Compound & Theory & Remark & k$_{hop}$ per path along the easiest direction (T = 25 °C) [s⁻¹] & k$_{hop}$ per path along the easiest direction (T = 100 °C) [s⁻¹] & k$_{hop}$ per path along the easiest direction (T = 250 °C) [s⁻¹] & k$_{hop}$ per path along the easiest direction (T = 400 °C) [s⁻¹] \\
\hline
a single Cu adatom on two layers of pseudomorphic Rh on Cu(111) & transition-state theory on r²SCAN+rVV10 & not checked against measurements; a lower route may have been missed; the adatom is partly embedded, or the surface buckles under it; probably depends on the cell's size; the slab's magnetism may be an artefact; the added element's arrangement is assumed; the prefactor is assumed, and may be tenfold off & 1.6e+08 & 1.6e+09 & 2.6e+10 & 1.3e+11 \\